Relaxed structures from a DFT study of a Ga vacancy near the interface of Si3N4 on the polar faces of Al0.25Ga0.75N

They can include metastable forms and reference structures, such as a clean host or a free molecule. Learned potentials proposed many of the starting structures, and made any amorphous part.

A periodic cell (Al20Ga54H21N146Si50, charge +1), relaxed in r2SCAN:
291
Lattice="11.4786 0 0 -0.4415 11.4701 0 -0.3003 -0.2072 23.7841" pbc="T T T"
H 7.254 10.303 0.017
N 10.191 1.191 0.472
N 0.034 6.62 0.537
N 9.167 4.399 0.679
N 6.982 1.972 0.78
N 3.825 2.706 0.833
N 0.743 3.514 0.836
N 6.081 5.018 0.768
N 10.556 9.669 0.829
N 4.297 11.072 0.772
N 8.289 7.357 0.908
N 5.236 8.031 0.904
N 2.111 8.89 0.861
N 1.626 0.401 1.007
N 3.094 5.792 0.954
N 7.457 10.411 1.001
Ga 8.734 2.488 1.228
Al 0.388 1.678 1.345
Ga 10.124 7.837 1.303
Al 9.237 10.96 1.298
Ga 6.529 0.27 1.413
Ga 3.366 0.887 1.424
Ga 5.681 3.181 1.388
Ga 10.942 4.862 1.393
Ga 7.825 5.558 1.439
Al 4.758 6.258 1.443
Ga 1.779 7.03 1.36
Al 0.822 10.169 1.436
Ga 2.569 4.082 1.451
Ga 6.98 8.62 1.535
Ga 3.902 9.323 1.478
N 8.778 2.497 3.243
N 9.213 10.92 3.227
N 0.336 1.758 3.265
N 10.952 4.834 3.309
N 10.083 7.811 3.271
N 6.514 0.194 3.364
N 3.49 0.945 3.382
N 5.652 3.307 3.353
N 2.567 4.04 3.404
N 7.813 5.529 3.365
N 4.814 6.318 3.37
N 1.72 7.089 3.369
N 6.942 8.596 3.447
N 3.895 9.308 3.411
N 0.832 10.054 3.382
Ga 1.674 0.469 3.848
Ga 10.081 1.229 3.934
Ga 6.988 2 3.923
Ga 9.189 4.266 3.94
Al 3.035 5.81 3.912
Al 2.152 8.817 3.949
Ga 10.476 9.597 3.911
Ga 3.898 2.745 3.983
Ga 0.792 3.514 3.959
Al 6.075 5.041 3.965
Ga -0.055 6.595 3.984
Ga 8.322 7.319 3.97
Al 5.213 8.063 4.006
Ga 7.438 10.423 3.961
Ga 4.34 11.133 4.028
N 2.986 5.835 5.848
N 1.68 0.455 5.886
N 10.095 1.205 5.879
N 6.978 1.941 5.898
N 3.881 2.732 5.932
N 0.768 3.526 5.917
N 9.24 4.277 5.89
N 6.085 5.026 5.852
N -0.044 6.536 5.939
N 8.321 7.333 5.91
N 5.179 8.121 5.891
N 2.166 8.831 5.882
N 10.48 9.562 5.915
N 7.411 10.441 5.906
N 4.357 11.118 5.987
Ga 0.792 10.115 6.145
Al 6.547 0.199 6.538
Ga 8.755 2.474 6.512
Ga 5.663 3.242 6.529
Ga 2.559 4.038 6.514
Al 10.967 4.776 6.507
Ga 7.854 5.526 6.481
Ga 4.765 6.309 6.51
Al 1.701 7.072 6.471
Ga 6.976 8.637 6.488
Al 3.896 9.361 6.515
Ga 3.451 0.95 6.561
Ga 0.357 1.733 6.557
Ga 9.193 10.903 6.572
Ga 10.072 7.774 6.672
N 6.527 0.202 8.441
N 8.755 2.501 8.449
N 10.976 4.793 8.401
N 7.813 5.541 8.415
N 1.676 7.113 8.367
N 6.981 8.621 8.432
N 3.917 9.331 8.413
N 3.408 0.992 8.53
N 0.409 1.726 8.528
N 5.627 3.282 8.486
N 2.602 4.004 8.478
N 4.81 6.322 8.473
N 9.185 10.963 8.461
N 0.576 10.272 8.76
Ga 9.183 4.298 9.02
Al 6.1 5.032 9.049
Ga -0.143 6.638 8.964
Ga 8.36 7.341 8.953
Al 5.268 8.083 9.033
Ga 10.077 1.207 9.127
Ga 6.985 1.99 9.092
Al 3.909 2.771 9.108
Ga 0.824 3.553 9.141
Ga 3.015 5.789 9.095
N -0.42 9.76 9.072
Ga 7.486 10.411 9.099
Ga 4.323 11.146 9.096
Ga 2.329 8.674 9.227
Al 1.735 0.652 9.272
N 9.195 4.334 10.937
N 6.136 5.03 10.935
N -0.039 6.709 10.887
N 8.4 7.425 10.861
N 5.222 8.111 10.911
N 3.909 2.79 11.002
N 2.957 5.872 11.03
N 4.274 11.072 11.024
N 1.702 0.504 11.131
N 10.073 1.329 11.06
N 7.042 2.002 11.059
N 0.814 3.535 11.128
N 2.197 8.839 11.11
N 7.455 10.435 11.055
Ga 10.954 4.919 11.505
Ga 7.016 8.62 11.547
N 10.607 9.844 11.478
Ga 6.493 0.187 11.605
Al 8.789 2.599 11.58
Ga 5.683 3.255 11.638
Ga 7.883 5.657 11.559
Ga 4.789 6.292 11.56
Ga 10.126 8.011 11.602
Ga 3.503 1.001 11.746
Al 0.333 1.751 11.685
Al 1.65 7.092 11.68
Al 3.964 9.299 11.653
Ga 2.602 4.079 11.793
Ga 9.169 11.049 11.784
Ga 0.937 10.166 11.966
H 3.706 1.151 13.314
H 0.234 1.551 13.255
N 6.099 0.035 13.43
N 8.944 2.958 13.384
N 10.805 5.214 13.431
N 6.991 8.278 13.427
N 8.077 5.779 13.473
N 5.006 6.122 13.45
N 1.391 7.177 13.54
N 9.992 7.803 13.494
N 4.077 8.705 13.565
N 5.581 3.162 13.723
N 2.955 4.291 13.658
N 9.017 0.03 13.824
H -0.006 4.539 13.841
N 1.631 9.859 13.847
H 6.553 3.414 13.943
Si 9.153 4.579 13.922
Si 8.403 7.419 14.004
Si 5.504 7.625 14.042
H 4.275 9.631 13.98
Si -0.214 6.849 14.12
Si 4.559 4.669 14.216
H 0.448 2.665 14.298
Si 2.398 8.351 14.329
H 9.321 10.994 14.356
Si 5.614 1.365 14.465
Si 6.961 11.209 14.5
Si 8.841 1.741 14.575
N 0.554 3.409 15
Si 2.175 3.911 15.124
Si 0.911 10.617 15.129
N 7.26 1.412 15.162
N 1.527 0.821 15.382
N 10.681 10.654 15.535
N 9.213 4.344 15.59
N 3.378 2.75 15.706
N 8.466 7.862 15.71
N 4.661 0.476 15.774
N 10.1 1.854 15.774
N 5.697 7.664 15.751
N 6.589 10.186 15.788
N 4.713 4.848 15.946
N -0.378 6.798 15.87
Si 10.621 3.475 16.025
N 2.814 8.046 16.011
Si -0.101 0.817 16.14
Si 3.026 1.19 16.146
H 9.044 5.131 16.202
N 1.954 5.264 16.249
Si 7.041 8.598 16.297
Si 9.807 7.59 16.749
Si 4.544 3.356 16.843
Si 4.38 7.933 16.75
N 1.29 10.03 16.764
Si 5.269 10.871 16.782
H 6.432 2.08 16.934
Si 0.502 5.759 17.009
Si 3.446 5.404 17.057
Si -0.365 10.204 17.157
N 4.249 9.579 17.387
N 11.074 4.217 17.471
Si 2.514 9.167 17.461
N 5.701 2.377 17.588
H 6.81 6.049 17.692
N 2.596 1.361 17.793
N 10.3 8.92 17.795
N -0.146 0.322 17.864
N 9.398 6.439 17.941
N 6.855 0.126 18.035
N 4.062 6.708 17.956
N 7.085 8.772 18.009
N 3.495 4.013 18.057
H 2.034 0.625 18.192
N 0.607 6.751 18.446
H 8.749 2.143 18.496
Si 7.928 5.995 18.647
Si 7.372 10.364 18.738
Si 2.67 2.741 18.795
Si 10.061 3.889 18.909
Si 5.919 1.282 19.013
N 9.64 2.209 18.983
N 8.354 4.432 19.198
Si 10.566 6.514 19.225
N 2.112 8.849 19.195
Si 10.357 0.687 19.275
N 8.978 10.672 19.364
Si 10.11 9.297 19.498
Si 6.501 8.127 19.572
Si 4.274 6.282 19.679
N 4.979 -0.06 19.814
N 1.294 3.029 19.826
Si 1.606 7.269 19.798
N 10.928 4.981 19.937
N 3.804 2.309 19.988
N 5.424 4.907 20.027
N 2.565 5.861 20.133
N 7.497 6.864 20.102
N 4.894 7.927 20.13
N 6.397 2.48 20.237
N 9.901 7.772 20.175
N 6.639 9.756 20.176
Si 7.107 4.05 20.293
N 2.14 0.319 20.364
Si 1.716 10.064 20.436
Si 1.124 4.655 20.468
N -0.028 9.887 20.456
Si 3.772 0.746 20.649
Si 4.892 3.374 20.614
Si 4.782 9.736 20.657
Si 1.124 1.595 20.905
N 10.984 0.936 20.997
H -0.388 10.702 20.969
Si 8.692 7.376 21.322
N 0.705 7.369 21.423
H 0.162 8.232 21.38
N 3.136 9.875 21.534
Si 7.26 10.093 21.772
N 8.362 0.284 22.011
N 7.343 4.323 22.037
N 0.775 4.825 22.186
N 9.543 6.028 22.219
N 8.207 8.747 22.184
H 7.554 0.834 22.327
N 4.066 0.94 22.333
N 4.502 3.649 22.273
N 5.531 10.146 22.266
Si 9.801 1.256 22.36
N 1.658 2.285 22.402
N 10.102 3.034 22.379
H 5.466 6.145 22.403
Si -0.167 6.237 22.492
Si 8.952 4.404 22.685
Si 5.759 4.752 22.794
Si 4.046 10.825 22.802
Si 3.417 2.412 22.892
Si 0.363 3.346 22.893
H 1.869 8.679 23.621
H 10.223 9.448 23.587
H 7.924 7.307 23.681
H 4.969 7.88 23.666

A periodic cell (Al20Ga54H21N146Si50, charge +4, net moment 1 μB), relaxed in r2SCAN:
291
Lattice="11.4786 0 0 -0.4415 11.4701 0 -0.3003 -0.2072 23.7841" pbc="T T T"
H 7.259 10.303 0.033
N 10.195 1.192 0.479
N 0.033 6.625 0.551
N 9.171 4.391 0.692
N 6.991 1.966 0.799
N 3.835 2.707 0.836
N 0.749 3.51 0.846
N 6.089 5.015 0.772
N 2.125 8.889 0.832
N 10.556 9.667 0.84
N 4.304 11.074 0.778
N 1.633 0.41 0.945
N 5.244 8.033 0.914
N 3.101 5.789 0.95
N 8.302 7.357 0.958
N 7.463 10.411 1.016
Ga 8.742 2.474 1.248
Ga 10.137 7.848 1.347
Al 9.242 10.962 1.311
Ga 6.531 0.265 1.431
Ga 3.358 0.886 1.43
Al 0.399 1.665 1.356
Ga 5.686 3.174 1.396
Ga 10.947 4.847 1.4
Ga 7.827 5.548 1.448
Al 4.764 6.258 1.444
Ga 1.799 7.039 1.354
Al 0.841 10.18 1.401
Ga 2.579 4.08 1.455
Ga 3.901 9.325 1.487
Ga 6.976 8.628 1.55
N 9.22 10.921 3.244
N 0.342 1.728 3.281
N 8.79 2.484 3.272
N 10.96 4.814 3.319
N 10.098 7.823 3.343
N 0.859 10.061 3.317
N 6.526 0.184 3.389
N 3.488 0.937 3.379
N 5.656 3.298 3.359
N 2.57 4.033 3.406
N 7.82 5.516 3.381
N 4.823 6.311 3.372
N 1.74 7.094 3.364
N 3.892 9.307 3.414
N 6.94 8.602 3.473
Ga 1.686 0.431 3.912
Ga 6.99 1.994 3.925
Ga 9.197 4.25 3.946
Al 3.044 5.803 3.903
Ga -0.004 6.562 3.933
Ga 8.294 7.31 3.933
Ga 10.556 9.666 3.897
Ga 10.093 1.213 3.965
Ga 3.897 2.729 3.98
Ga 0.808 3.482 3.959
Al 6.072 5.028 3.963
Al 5.196 8.062 4.002
Al 2.136 8.843 3.983
Ga 7.455 10.426 3.978
Ga 4.334 11.127 4.029
N 2.993 5.814 5.842
N 1.683 0.438 5.879
N 6.983 1.937 5.908
N 3.885 2.726 5.931
N 0.766 3.508 5.926
N 9.247 4.258 5.912
N 6.096 5.016 5.855
N 8.316 7.326 5.942
N 5.178 8.107 5.89
N 2.164 8.823 5.877
N 10.546 9.623 5.905
N 10.087 1.157 5.956
N -0.024 6.517 5.956
N 7.434 10.436 5.963
N 4.359 11.111 5.988
Ga 10.118 7.827 6.147
Al 6.528 0.201 6.519
Ga 8.751 2.45 6.518
Ga 5.654 3.227 6.518
Ga 2.563 4.023 6.505
Al 10.973 4.748 6.501
Ga 7.857 5.495 6.46
Ga 4.766 6.293 6.489
Al 1.746 7.087 6.46
Ga 6.941 8.636 6.466
Al 3.875 9.353 6.515
Ga 3.432 0.942 6.562
Ga 0.387 1.696 6.556
Ga 0.864 10.126 6.6
Ga 9.227 10.839 6.591
N 6.503 0.217 8.432
N 10.978 4.753 8.41
N 7.811 5.498 8.41
N 1.766 7.092 8.363
N 6.889 8.627 8.424
N 3.914 9.317 8.411
N 3.398 1.01 8.538
N 0.397 1.664 8.546
N 8.755 2.455 8.473
N 5.619 3.257 8.486
N 2.597 3.996 8.484
N 4.837 6.292 8.464
N 0.925 10.195 8.475
N 9.218 10.794 8.686
Ga 9.19 4.27 9.039
Al 5.149 8.074 9.012
Al 1.688 0.378 9.147
Ga 6.96 1.988 9.102
Al 3.886 2.74 9.095
Ga 0.866 3.441 9.15
Al 6.068 4.977 9.05
Ga 3.067 5.779 9.089
Ga 0.226 6.353 9.074
Ga 7.965 7.25 9.061
Ga 2.102 8.907 9.096
Ga 7.278 10.399 9.12
Ga 4.25 11.129 9.054
Ga 10.103 1.235 9.167
N 9.822 9.706 9.373
N 9.959 9.742 10.629
N 6.114 4.996 10.943
N -0.021 6.661 10.9
N 8.301 7.36 10.877
N 5.212 8.062 10.895
N 3.885 2.787 10.998
N 9.18 4.338 10.95
N 2.949 5.851 11.031
N 4.199 11.054 11.012
N 1.631 0.436 11.113
N 10.036 1.345 11.091
N 7.015 1.992 11.075
N 0.803 3.494 11.146
N 2.199 8.815 11.094
N 7.291 10.433 11.053
Ga 10.061 7.88 11.466
Ga 6.363 0.214 11.618
Al 8.745 2.626 11.601
Ga 10.947 4.851 11.551
Ga 7.83 5.602 11.612
Ga 4.772 6.264 11.572
Ga 6.944 8.608 11.575
Al 3.975 9.25 11.602
Ga 3.462 1.031 11.714
Al 0.322 1.711 11.707
Ga 5.646 3.237 11.656
Al 1.687 7.096 11.69
Ga 2.594 4.071 11.804
Ga 8.915 11.171 11.754
Ga 1.369 10.25 12.027
H 3.573 1.116 13.285
H 0.212 1.503 13.274
N 6.06 0.064 13.448
N 8.93 2.998 13.394
N 10.798 5.26 13.445
N 10.014 7.915 13.368
N 6.985 8.316 13.436
N 8.106 5.836 13.492
N 5.029 6.121 13.455
N 1.403 7.199 13.538
N 4.088 8.699 13.553
N 5.571 3.161 13.74
N 2.957 4.309 13.657
N 9.004 0.025 13.774
H 6.547 3.414 13.944
H -0.006 4.605 13.891
H 4.291 9.635 13.949
N 1.661 9.869 13.871
Si 9.153 4.616 13.952
Si 8.422 7.49 13.976
Si -0.21 6.911 14.082
Si 5.51 7.625 14.057
Si 4.557 4.678 14.229
H 0.44 2.685 14.287
Si 2.434 8.337 14.342
H 9.316 10.998 14.309
Si 5.619 1.393 14.506
Si 6.941 11.22 14.489
Si 8.839 1.772 14.578
N 0.546 3.435 14.982
Si 2.174 3.925 15.12
Si 0.918 10.643 15.141
N 7.275 1.417 15.16
N 1.532 0.842 15.379
N 10.685 10.666 15.524
N 9.207 4.357 15.61
N 3.377 2.773 15.71
N 8.5 7.924 15.679
N 4.662 0.502 15.79
N 10.103 1.864 15.76
N -0.388 6.844 15.832
N 5.719 7.673 15.761
N 6.588 10.207 15.782
Si 10.623 3.486 16.026
N 4.712 4.872 15.953
N 2.833 8.056 16.013
Si -0.099 0.832 16.138
Si 3.028 1.215 16.156
H 9.047 5.141 16.227
N 1.953 5.288 16.228
Si 7.057 8.629 16.288
Si 9.815 7.624 16.741
Si 4.4 7.944 16.762
N 1.294 10.034 16.754
Si 5.272 10.893 16.791
Si 4.543 3.382 16.854
H 6.45 2.127 16.959
Si 0.501 5.78 16.97
Si 3.437 5.425 17.056
Si -0.359 10.223 17.152
N 4.26 9.593 17.387
N 11.081 4.243 17.461
Si 2.53 9.188 17.456
N 5.7 2.406 17.596
H 6.814 6.076 17.707
N 2.584 1.381 17.793
N 10.306 8.941 17.802
N -0.144 0.335 17.86
N 9.413 6.477 17.945
N 6.85 0.151 18.032
N 4.056 6.726 17.962
N 7.113 8.802 18
N 3.483 4.039 18.06
H 2.031 0.642 18.2
N 0.613 6.769 18.409
H 8.747 2.158 18.523
Si 7.947 5.998 18.641
Si 7.376 10.401 18.736
Si 2.676 2.755 18.799
Si 10.08 3.896 18.909
Si 5.901 1.301 19.019
N 9.656 2.226 18.975
N 8.374 4.449 19.203
Si 10.603 6.498 19.212
N 2.113 8.867 19.184
Si 10.373 0.712 19.285
N 8.985 10.699 19.362
Si 10.11 9.348 19.482
Si 6.523 8.172 19.556
Si 4.296 6.29 19.68
Si 1.62 7.28 19.742
N 4.979 -0.065 19.812
N 1.312 3.041 19.84
N 10.95 4.988 19.936
N 3.845 2.308 19.954
N 5.45 4.925 20.021
N 2.57 5.893 20.146
N 7.576 6.934 20.087
N 4.93 7.93 20.124
N 6.416 2.484 20.241
N 9.897 7.775 20.18
N 6.659 9.782 20.176
Si 7.131 4.04 20.3
N 2.144 0.325 20.361
Si 1.733 10.075 20.439
Si 1.145 4.662 20.49
N -0.032 9.88 20.468
Si 3.78 0.754 20.647
Si 4.909 3.386 20.614
Si 4.791 9.749 20.662
Si 1.132 1.602 20.919
N 10.994 0.937 21.002
H -0.397 10.687 21.001
N 0.583 7.355 21.334
Si 8.688 7.377 21.396
H 0.172 8.289 21.387
N 3.137 9.865 21.536
Si 7.262 10.117 21.785
N 8.368 0.296 22.016
N 7.349 4.332 22.037
N 0.771 4.842 22.198
N 9.53 6.028 22.235
N 8.219 8.768 22.203
H 7.562 0.849 22.334
N 4.073 0.944 22.326
N 4.504 3.657 22.264
N 5.534 10.151 22.265
Si 9.808 1.258 22.381
N 1.672 2.303 22.401
N 10.111 3.039 22.382
H 5.475 6.15 22.407
Si -0.195 6.226 22.521
Si 8.948 4.386 22.704
Si 5.76 4.755 22.802
Si 4.051 10.831 22.815
Si 3.427 2.415 22.9
Si 0.374 3.35 22.906
H 1.915 8.68 23.596
H 10.189 9.429 23.599
H 7.942 7.303 23.731
H 4.98 7.885 23.677

A periodic cell (Al20Ga54H21N146Si50, charge +2, net moment 1 μB), relaxed in r2SCAN:
291
Lattice="11.4786 0 0 -0.4415 11.4701 0 -0.3003 -0.2072 23.7841" pbc="T T T"
H 7.301 10.294 0.035
N 10.194 1.188 0.487
N 0.037 6.619 0.547
N 9.173 4.394 0.689
N 6.993 1.963 0.806
N 3.832 2.704 0.839
N 0.749 3.509 0.845
N 6.09 5.014 0.776
N 2.122 8.886 0.843
N 10.558 9.666 0.834
N 4.305 11.071 0.779
N 8.302 7.357 0.936
N 5.246 8.031 0.918
N 1.632 0.403 0.963
N 3.099 5.789 0.963
N 7.473 10.408 1.024
Ga 8.747 2.476 1.243
Ga 10.139 7.842 1.331
Al 9.252 10.955 1.327
Ga 6.535 0.257 1.428
Ga 3.359 0.881 1.433
Al 0.398 1.665 1.359
Ga 5.686 3.173 1.395
Ga 10.95 4.856 1.397
Ga 7.833 5.553 1.446
Al 4.764 6.256 1.447
Ga 1.789 7.036 1.364
Al 0.835 10.172 1.417
Ga 2.575 4.078 1.456
Ga 3.9 9.32 1.486
Ga 6.985 8.62 1.552
N 0.343 1.726 3.284
N 8.793 2.476 3.273
N 10.96 4.816 3.319
N 10.099 7.815 3.311
N 0.849 10.05 3.336
N 9.232 10.903 3.263
N 6.53 0.176 3.389
N 3.488 0.93 3.384
N 5.657 3.294 3.36
N 2.57 4.029 3.408
N 7.823 5.517 3.379
N 4.823 6.308 3.374
N 1.731 7.089 3.373
N 3.893 9.3 3.416
N 6.949 8.593 3.474
Ga 1.681 0.422 3.915
Ga 6.992 1.989 3.924
Ga 9.199 4.248 3.943
Al 3.039 5.802 3.905
Ga 10.549 9.617 3.944
Ga 10.096 1.202 3.969
Ga 3.897 2.726 3.983
Ga 0.803 3.484 3.96
Al 6.077 5.028 3.962
Ga -0.028 6.575 3.964
Ga 8.324 7.311 3.956
Al 5.205 8.057 4.005
Al 2.136 8.835 3.99
Ga 7.461 10.416 3.984
Ga 4.336 11.12 4.031
N 2.992 5.811 5.843
N 1.682 0.43 5.883
N 6.982 1.931 5.908
N 3.885 2.721 5.933
N 0.768 3.5 5.925
N 9.247 4.249 5.906
N 6.092 5.009 5.853
N 8.319 7.314 5.93
N 5.183 8.103 5.892
N 2.169 8.817 5.883
N 10.539 9.572 5.948
N 10.091 1.148 5.959
N -0.027 6.506 5.951
N 7.44 10.431 5.969
N 4.361 11.105 5.991
Al 6.534 0.194 6.522
Ga 8.753 2.446 6.515
Ga 5.655 3.226 6.522
Ga 2.563 4.022 6.508
Al 10.976 4.742 6.504
Ga 7.856 5.493 6.465
Ga 4.764 6.289 6.495
Al 1.735 7.078 6.465
Ga 10.106 7.785 6.453
Ga 6.954 8.621 6.475
Al 3.881 9.344 6.521
Ga 3.433 0.936 6.564
Ga 0.389 1.693 6.562
Ga 0.856 10.114 6.604
Ga 9.239 10.826 6.6
N 6.508 0.213 8.434
N 10.981 4.744 8.408
N 7.808 5.499 8.408
N 1.725 7.092 8.365
N 6.937 8.607 8.43
N 3.936 9.305 8.416
N 3.409 1.014 8.54
N 8.752 2.452 8.469
N 5.623 3.266 8.489
N 2.598 3.998 8.482
N 4.818 6.289 8.464
N 0.948 10.204 8.479
N 0.404 1.673 8.551
N 9.227 10.817 8.703
Ga 9.188 4.276 9.019
Al 6.078 5.001 9.046
Ga 0.033 6.502 8.978
Ga 8.206 7.288 8.97
Al 5.194 8.059 9.008
Al 1.696 0.389 9.149
Ga 6.96 1.989 9.1
Al 3.889 2.752 9.094
Ga 0.856 3.476 9.142
Ga 3.022 5.797 9.083
Ga 2.111 8.893 9.087
Ga 7.29 10.387 9.116
Ga 4.256 11.123 9.053
Ga 10.106 1.251 9.166
N 9.875 9.757 9.398
N 9.98 9.778 10.66
N 9.182 4.342 10.937
N 6.117 5.003 10.941
N -0.029 6.68 10.876
N 8.322 7.375 10.852
N 5.217 8.062 10.892
N 3.887 2.793 10.999
N 2.947 5.857 11.03
N 4.199 11.056 11.012
N 1.634 0.444 11.114
N 10.036 1.355 11.091
N 7.016 1.995 11.074
N 0.804 3.503 11.143
N 2.201 8.819 11.089
N 7.29 10.436 11.052
Ga 10.952 4.878 11.519
Ga 10.068 7.889 11.475
Ga 6.96 8.595 11.547
Ga 6.366 0.213 11.616
Al 8.747 2.637 11.593
Ga 5.651 3.246 11.65
Ga 7.842 5.625 11.58
Ga 4.77 6.266 11.564
Al 3.978 9.248 11.592
Ga 3.465 1.036 11.712
Al 0.323 1.723 11.7
Al 1.671 7.098 11.666
Ga 2.59 4.081 11.801
Ga 8.913 11.178 11.754
Ga 1.369 10.251 12.022
H 3.578 1.12 13.283
H 0.216 1.51 13.267
N 6.062 0.07 13.448
N 8.926 3.002 13.388
N 10.799 5.265 13.428
N 10.015 7.923 13.378
N 6.985 8.317 13.42
N 8.11 5.842 13.473
N 5.026 6.124 13.451
N 1.4 7.203 13.526
N 4.086 8.702 13.545
N 5.572 3.165 13.739
N 2.956 4.312 13.658
N 9.002 0.03 13.776
H 6.547 3.419 13.941
H -0.004 4.609 13.868
Si 9.156 4.623 13.937
H 4.288 9.636 13.943
N 1.658 9.872 13.87
Si 8.42 7.494 13.971
Si 5.511 7.63 14.046
Si -0.211 6.913 14.084
Si 4.556 4.682 14.228
H 0.443 2.689 14.283
Si 2.431 8.336 14.336
H 9.315 11.004 14.309
Si 5.618 1.396 14.507
Si 6.941 11.223 14.493
Si 8.838 1.778 14.575
N 0.547 3.44 14.975
Si 2.173 3.931 15.123
Si 0.916 10.64 15.147
N 7.276 1.421 15.161
N 1.531 0.84 15.382
N 10.684 10.668 15.524
N 9.211 4.365 15.596
N 3.376 2.77 15.705
N 5.711 7.678 15.75
N 8.493 7.926 15.672
N 4.663 0.501 15.791
N 10.107 1.869 15.751
N -0.387 6.845 15.832
N 6.585 10.206 15.782
Si 10.625 3.493 16.02
N 4.708 4.868 15.951
N 2.829 8.054 16.006
Si -0.102 0.831 16.141
Si 3.026 1.215 16.158
H 9.051 5.143 16.224
N 1.949 5.29 16.236
Si 7.052 8.623 16.292
Si 9.807 7.623 16.742
Si 4.394 7.944 16.757
N 1.291 10.031 16.758
Si 5.271 10.889 16.797
Si 4.54 3.378 16.854
H 6.448 2.122 16.959
Si 0.496 5.789 16.991
Si 3.435 5.423 17.062
Si -0.366 10.219 17.159
N 4.251 9.592 17.383
N 11.079 4.241 17.457
Si 2.519 9.177 17.47
N 5.698 2.401 17.595
H 6.811 6.059 17.68
N 2.589 1.381 17.796
N 10.295 8.941 17.793
N -0.148 0.338 17.855
N 9.396 6.457 17.918
N 6.854 0.144 18.035
N 4.06 6.724 17.957
N 7.094 8.789 18.001
N 3.481 4.031 18.056
H 2.045 0.638 18.208
N 0.602 6.778 18.426
H 8.727 2.164 18.557
Si 7.928 6.007 18.638
Si 7.375 10.382 18.742
Si 2.669 2.756 18.805
Si 10.066 3.906 18.905
Si 5.912 1.297 19.023
N 9.653 2.227 18.972
N 8.358 4.446 19.191
Si 10.565 6.532 19.213
N 2.112 8.861 19.193
Si 10.362 0.703 19.282
N 8.981 10.691 19.361
Si 10.108 9.312 19.504
Si 6.505 8.139 19.571
Si 4.276 6.292 19.685
N 4.98 -0.052 19.811
N 1.296 3.041 19.831
Si 1.601 7.281 19.796
N 10.934 5 19.925
N 3.82 2.315 19.978
N 5.423 4.917 20.025
N 2.561 5.874 20.126
N 7.5 6.872 20.093
N 4.897 7.938 20.125
N 6.408 2.493 20.239
N 9.895 7.782 20.166
N 6.644 9.766 20.174
Si 7.113 4.066 20.296
N 2.143 0.33 20.362
Si 1.719 10.075 20.441
Si 1.124 4.667 20.475
N -0.027 9.899 20.452
Si 4.899 3.382 20.621
Si 3.775 0.752 20.654
Si 4.783 9.744 20.662
Si 1.127 1.605 20.913
N 10.988 0.944 20.999
H -0.386 10.712 20.97
Si 8.693 7.378 21.324
N 0.699 7.375 21.417
H 0.156 8.239 21.378
N 3.138 9.884 21.533
Si 7.26 10.098 21.778
N 8.366 0.286 22.018
N 7.347 4.333 22.039
N 0.771 4.831 22.189
N 9.544 6.032 22.221
N 8.204 8.748 22.184
H 7.56 0.835 22.34
N 4.074 0.946 22.334
N 4.507 3.652 22.277
N 5.532 10.152 22.265
Si 9.805 1.256 22.375
N 1.668 2.297 22.402
N 10.107 3.035 22.387
H 5.468 6.148 22.413
Si -0.168 6.243 22.5
Si 8.956 4.405 22.693
Si 5.764 4.754 22.803
Si 4.05 10.83 22.811
Si 3.423 2.414 22.901
Si 0.369 3.349 22.901
H 1.892 8.664 23.604
H 10.197 9.438 23.593
H 7.943 7.308 23.708
H 4.985 7.883 23.681
